## HCl/InP(110) (6.1 molecules nm⁻² adsorbed on the clean surface), 1.47 nm² surface cell
r2SCAN+rVV10 results
remark: a rebuilt layer, which a real surface needn't reach; from a provisional projection
initial-state average ICOHP of the back bonds to P left unbroken, for surface In that gains 1 added Cl neighbours: -4.67 eV
mean ICOHP of the intact In–P back bonds after modification, for surface In bonded to 1 added Cl: -4.52 eV